Simulation summary

Compound, Theory, Isotropic shear modulus [GPa], Isotropic Young's modulus [GPa], Orientation-averaged Poisson's ratio, Elastic stiffness c11 [GPa], Elastic stiffness c12 [GPa], Elastic stiffness c13 [GPa], experiment
silicon, hybrid DFT (HSE06), 68.6, 167, 0.216, 169, 62.4, 62.4, "shear modulus = 66.5 GPa, Young's modulus = 179 GPa (single crystal, 298 K, whisker), Poisson's ratio = 0.23 (polycrystal), C11 = 167.72 GPa, C12 = 64 GPa (cubic, single crystal, 298 K, adiabatic), C13 = 63.9 GPa (single crystal, literature standard; sample axes, axes 1 and 2 not cube axes)"